First-principles data

* rhombohedral Al$_{2}$Cd$_{3}$O$_{6}$ in R3m, rhombohedral: DFT-r2SCAN bulk modulus 146 GPa
* hexagonal Fe$_{3}$ScB$_{2}$ in P6/mmm, hexagonal: PET-OMat-S (machine-learned potential) bulk modulus 203 GPa
* tetragonal CuW$_{2}$Ta$_{2}$ in I4/mmm, tetragonal: DFT-PBEsol bulk modulus 245 GPa
* trigonal AlIn$_{5}$N$_{4}$As$_{2}$ in P3m1, trigonal: PET-OMAD-S (machine-learned potential) bulk modulus 92 GPa
* tetragonal Pd$_{6}$MnAl in P4/mmm, tetragonal: DFT-PBEsol bulk modulus 188 GPa
* cubic PdK$_{2}$H$_{6}$ in Fm$\bar{3}$m, cubic: DFT-PBEsol bulk modulus 17 GPa
* tetragonal SnCuAu$_{2}$Te$_{4}$ in I$\bar{4}$2m, tetragonal: DFT-PBEsol bulk modulus 58 GPa
* AgCd2GaTe4 in Pm: PET-MAD-S 1.6 (machine-learned potential) bulk modulus 39 GPa
* Y2Ge3Si2 in C2/m: PET-OMat-S (machine-learned potential) bulk modulus 70 GPa
* trigonal ZnLuCsF$_{6}$ in P312, trigonal: optB88-vdW bulk modulus 38 GPa
* cubic Mo$_{3}$Zr in Fm$\bar{3}$m, cubic, using the TiMo$_{3}$ cell parameters: DFT-PBEsol bulk modulus 296 GPa
* rhombohedral Cu$_{2}$Fe$_{3}$ in R$\bar{3}$m, rhombohedral: EAM (force field) (remark: not the ground state) bulk modulus 122 GPa